AuInSn in R$\bar{3}$m, No. 166 | r2SCAN | atomic volume: 24 A^3/atom
TaNbP$_{2}$ in Imm2, No. 44 | PET-MAD-S 1.6 (machine-learned potential) | atomic volume: 16 A^3/atom
WMoS3Se in Cm | r2SCAN+D3(BJ) | atomic volume: 19 A^3/atom
RhPd in P4/mmm, No. 123 | PBEsol | atomic volume: 14 A^3/atom